## the bcc Mo(110) / 3 atomic planes of Ta-terminated rock-salt TaN(111) / CsCl-type NiAl(110) junction, listed from the bottom up, matched at 6:5:4 surface cells, strained by up to 3.6%, each crystal's close-packed rows turned from the last one's by 19° then 25°
DFT-PBEsol results
remark: the same calculation in r2SCAN missed its lab check; an idealized interface
adhesion energy Wad between the bottom Mo and the TaN film: 5.18 J/m²
work of adhesion at the upper TaN/NiAl interface: 4.10 J/m²

## fcc Cu(111) / δ-Ni2Si(010) junction, stack order bottom → top, 20:3 coincidence-lattice match, strained by at most 2.3%, twist angle 1° between consecutive crystals' close-packed rows
RPBE results
remark: the same calculation in r2SCAN missed its lab check; an idealized interface
Cu/Ni2Si work of adhesion, Cu lower and Ni2Si upper: 2.30 J/m²

## the fcc Rh(001) / fcc Ir(001) junction, listed from the bottom up, strained by up to 0.6%, close-packed rows parallel
DFT-PBEsol results
remark: the same calculation in r2SCAN missed its lab check; an idealized interface
work of adhesion between lower Rh and upper Ir: 6.26 J/m²

## the rock-salt ZrN(001) / bcc Mo(110) junction, listed from the bottom up, matched at 4:6 surface cells, strained by up to 1.5%, each crystal's close-packed rows turned from the last one's by 11°
DFT-PBEsol results
remark: the same calculation in r2SCAN missed its lab check; an idealized interface
W_adh for ZrN (bottom)/Mo (top): 2.53 J/m²

## 4 atomic planes of cubic (rock-salt) TaN(001) sandwiched between two fcc Ir(111) electrodes, layers given from bottom to top, coincidence supercell of 15:10:15 surface cells, strain ≤ 1.5%, close-packed directions rotated by 4° then 4° from one crystal to the next, leads in twin orientation
DFT-PBEsol results
remark: the same calculation in r2SCAN missed its lab check; an idealized interface
adhesion energy between the TaN and the upper Ir: 4.04 J/m²

## Cu/TaN/Cu trilayer of fcc Cu(111) and N-terminated rock-salt TaN(111), 7 atomic planes thick, layers named in order from the bottom, domain matching 13:9:13 in surface cells, strain within 1.5%, close-packed rows offset in azimuth by 14° then 14° relative to the preceding layer, two leads crystallographically aligned
DFT-r2SCAN results
remark: this method missed its lab check; an idealized interface; a layer is distorted or partly rebuilt
adhesion energy between the TaN and the upper Cu: 1.01 J/m²

## Ru(0001) under a methylated silica monolayer that faces it with 4 hydroxyl groups per Si8O12 cell, a model of a low-k dielectric
RPA results
remark: not checked against measurements; an idealized interface; sensitive to the k-points
work of adhesion, Wad: 0.215 J/m²

## fcc Cu(111) / D513 Cu2Al3(11-20) junction, stack order bottom → top, 20:3 coincidence-lattice match, strained by at most 1.6%, twist angle 13° between consecutive crystals' close-packed rows
RPBE results
remark: the same calculation in r2SCAN missed its lab check; an idealized interface
Cu/Cu2Al3 work of adhesion, Cu lower and Cu2Al3 upper: 1.89 J/m²

## the C11b WSi2(110) / 7 atomic planes of N-terminated rock-salt TaN(111) / C11b WSi2(110) junction, listed from the bottom up, matched at 3:7:3 surface cells, strained by up to 3.4%, each crystal's close-packed rows turned from the last one's by 19° then 19°
DFT-PBEsol results
remark: the same calculation in r2SCAN missed its lab check; an idealized interface; a layer is distorted or partly rebuilt; a lower structure may exist
work of adhesion (between the lower WSi2 and the TaN): 3.14 J/m²
work of adhesion at the upper TaN/WSi2 interface: 1.55 J/m²

## hcp Ru(0001) / Pmmn Cu3Al(100) junction, lowest layer listed first, 4 and 1 surface cells matched, strain within 2.6%, close-packed rows parallel
DFT-r2SCAN results
remark: this method missed its lab check; an idealized interface
Ru/Cu3Al work of adhesion, Ru lower and Cu3Al upper: 3.95 J/m²

## MnP-type NiSi(010) / C11b MoSi2(110) junction, stack order bottom → top, 5:8 coincidence-lattice match, strained by at most 2.4%, twist angle 2° between consecutive crystals' close-packed rows
DFT-r2SCAN results
remark: this method missed its lab check; an idealized interface; a lower structure may exist
interfacial work of adhesion between the NiSi underlayer and the MoSi2 overlayer: 3.14 J/m²

## the hcp Ru(0001) / CrB-type ZrAl(001) junction, listed from the bottom up, matched at 8:3 surface cells, strained by up to 2.8%, each crystal's close-packed rows turned from the last one's by 9°
RPBE results
remark: the same calculation in r2SCAN missed its lab check; an idealized interface
Ru/ZrAl work of adhesion, Ru lower and ZrAl upper: 3.70 J/m²